Within HSE, Mo on In's site next to a vacancy of In in bixbyite In2O3 (Ia-3) (charge +1, spin 1/2, on the In site with 6 O at a mean 2.18 Å and the In site with 6 O at a mean 2.19 Å, about C1 symmetry, nucleus: Mo with 6 O at 1.75 to 2.20 Å, part of the defect, 5.45 Å from the atom with the most spin) (remark: transition-metal guests' couplings missed their lab check; this charge is never the stable one) is found to have a ⁹⁵Mo hyperfine A-tensor eigenvalue with the smallest absolute value of 0.04 MHz, a principal value of A(⁹⁵Mo) second largest in magnitude of -0.04 MHz, a ⁹⁵Mo hyperfine A-tensor eigenvalue with the largest absolute value of 0.04 MHz and a core-polarization contribution to the isotropic ⁹⁵Mo hyperfine constant of 0.00 MHz.